Calculated properties

Q: What does MACE-MPA-0 (machine-learned potential) give for W$_2$Co$_3$PtNi$_2$ [Pmm2, #25]?
A: The lowest optical phonon frequency at Γ (imaginary shown as negative) is 90.28 1/cm.

Q: What does PBEsol give for lithium hydrosulfide [Pmc2$_1$, #26]?
A: The lowest optical phonon frequency at Γ (imaginary shown as negative) is 41.62 1/cm, the average high-frequency dielectric constant is 3.284 and the directionally averaged long-wavelength refractive index is 1.812.

Task: estimate the Stillinger-Weber (force field) result for Cd$_3$Zn$_3$S$_2$Te$_4$ [Pm, #6].
Answer: lowest optical phonon frequency at Γ (imaginary shown as negative) 50.78 1/cm

Task: estimate the rVV10 result for C$_2$H$_6$Br$_5$SeTa [Cmc2$_1$, #36] (at p = 4 GPa).
Answer: lowest optical phonon frequency at Γ (imaginary shown as negative) -37.19 1/cm